DFT results

BaNb2O8Pb2 (No. 160) by MACE-MPA-0 (machine-learned potential) (remark: doubtful: the cell and its end members may not have kept one structure) => formation energy referenced to the R-3m phases of Ba3Nb2O8 and Pb3Nb2O8 -4.256 meV per atom